Calculated properties

In-Ga-O in the amorphous phase (In:Ga at. ratio 2:1), O atom (neighbours In at 2.12 Å (which has 6 O), In at 2.16 Å (5 O), In at 2.20 Å (7 O), In at 2.27 Å (6 O)), pristine, quenched model 2, 1 eV broadening, energies calibrated against the measured ZnO peak by LAK with a full core hole on r2SCAN geometries (remark: not checked against measurements; a learned potential made the glass) => O K-edge absorption intensity at the top of peak 1 of 3 (as a cross section) 1.03 Mb, absolute height of the 2nd of 3 peaks in the oxygen K-edge absorption spectrum 0.84 Mb, O K-edge absorption cross section at the 3rd of 3 peaks 0.38 Mb
wurtzite AlN in P63mc, Hf on Al's site next to a vacancy of N, net spin 1 μB at charge +1 and 2 μB at charge 0 by HISS (remark: such barriers missed their lab check, and real ones can be far lower) => ΔEb for electron capture, q = +1 (classical, from potential energy curves along the configuration coordinate) 1.42 eV, Marcus barrier for conduction-band electron capture by the +1 charge state 1.25 eV
H-covered diamond(110), neutral Ge atom on C's site, 1.07 nm² cell by r2SCAN+rVV10 (remark: this method missed its lab check) => segregation energy from the fifth atomic layer to the top atomic layer (negative if favourable) -3.20 eV, E_seg (atomic layer 5 → 2, negative = favorable) -1.19 eV, E_seg (atomic layer 5 → 3, negative if favorable) -0.29 eV, segregation energy from layer 5 to layer 4, negative if favorable -0.06 eV
undercoordinated C site (three Si neighbors, one dangling bond) to which Cl has been added near the boundary between Al₂O₃ and 4H-SiC(0001), in the 4H-SiC, 1.0 Å away from interface 2 with Al₂O₃, C face (0001̄) by DFT (r2SCAN) (remark: one site in one model; a metastable level in HSE06; a lower structure may be missing; includes a wider rearrangement of the stack; involves a charge that breaks a bond of the interface's own; the carrier is trapped on other atoms nearby; the same calculation in HSE06 missed its lab check) => (0/-2) charge transition level above the VBM of 4H-SiC 0.46 eV, (-1/-2) charge transition level above the VBM of 4H-SiC 0.10 eV
monoclinic Ga₂O₃, As atom occupying a Ga lattice site, +1 charge state, spin-1/2, at the Ga site with 4 O neighbors at an average distance of 1.84 Å, near-Cs symmetry by DD-PBE0 on HSE06 geometries (remark: this charge is never the stable one) => N↑ − N↓ summed over all As atoms 0.32 electrons, N↑ − N↓ summed over all Ga atoms 0.04 electrons, N↑ − N↓ summed over all O atoms 0.64 electrons
interstitial C at the coincidence interface of Al-terminated θ-CuAl2(001) with TiN(001), one solute atom per 0.72 nm², matched at 1:4 surface cells, rotated by 0°, TiN strained by 0.3% and 0.3% by DFT (PBEsol) (remark: the same calculation in r2SCAN missed its lab check; an idealized interface, with no sites tried inside the TiN) => Rice-Wang change in work of separation per solute atom, solute on the CuAl₂ fracture surface (negative if embrittling) 0.03 eV
In-Ga-O in the amorphous phase (In:Ga at. ratio 1:2), O atom (neighbours Ga at 1.84 Å (which has 4 O), Ga at 1.92 Å (3 O), In at 2.11 Å (5 O); 2.52 Å from the defect) at an O vacancy holding one H (charge -1; as H on metal; the missing O was bonded to 1 In and 2 Ga; nearest metals Ga at 1.8 Å, In at 2.1 Å, Ga at 2.4 Å, In at 3.0 Å and Ga at 3.6 Å) by HSE06 on r2SCAN geometries (remark: such values missed their lab check; a learned potential made the glass; it may ionize in a larger cell; metals trap two of the electrons, and in HSE06 such forms are almost never as stable as charge +1) => ¹⁷O quadrupolar coupling constant C_Q 4.33 MHz, electric field gradient asymmetry parameter 0.05
H2O attack and B-N bond breaking in B(NH₂)₂-NHB(NH₂)₂ (cluster representing boron nitride), in water, +3 explicit H2O, pure H2O, associative, not the lowest path found by LC-ωPBE-D3(BJ)/SMD//B3LYP-D4 (remark: this method missed its lab check) => Δ‡G at 25 °C (greatest increase from the reactants or any preceding local minimum) 99.1 kJ mol⁻¹
monoclinic HfO₂ in No. 14, Nb atom occupying a Hf lattice site neighboring a Sc atom occupying a Hf lattice site, lowest-energy configuration for each charge state by HSEsol (remark: the supercell may bias an open shell's anisotropy; not checked against measurements) => rate of change of the formation energy with equibiaxial tensile strain in (001), charge +1, Fermi level at the top of the valence band 70 meV/%, strain sensitivity of the charged-state formation energy at the VBM, q = +1, uniaxial tensile stress along [100], signed per unit tensile strain 28 meV/%
non-crystalline In–Ga–Zn oxide with [In]:[Ga]:[Zn] = 1:3:6, O atom (neighbours Zn at 1.89 Å (which has 3 O), Zn at 1.99 Å (5 O), Zn at 2.00 Å (4 O), In at 2.23 Å (5 O)), quenched structure 5, no defects by HSE06 ΔSCF on r2SCAN geometries (remark: not checked against measurements; a learned potential made the glass) => oxygen 1s core-level binding energy minus its mean value in the film without defects -0.02 eV
sapphire (Al₂O₃), Re atom occupying an Al lattice site, charge +1, spin 3/2, about C3 symmetry, nucleus: Al with 6 O at 1.85 to 1.97 Å, 3.3 Å from the atom with the most spin, mean of 3 alike by PBEsol on HSE06 geometries (remark: the isotropic part lacks core polarization) => isotropic ²⁷Al HFCC 7.00 MHz, axial part b of the aluminum-27 hyperfine interaction (A∥ = A_iso + 2b) 0.83 MHz
Ti in No. 194, unsupported (0001) film with a thickness of 0.46 nm, made, conduction along [11̄00] at 300 K, 2 atomic planes thick by PBEsol on rescaled r2SCAN geometries (remark: not checked against measurements) => width-normalised Sharvin conductance GSh/W 8.58 G₀/nm, ballistic conductance per unit area 1.45 ×10¹⁵ S/m², ballistic conductance per area normalized to the bulk value 2.30, bulk-normalized conductivity (CRTA, same τ as bulk) 1.62, proportion of the ballistic conductance G_bal in the spin channel with the higher transmission 50 %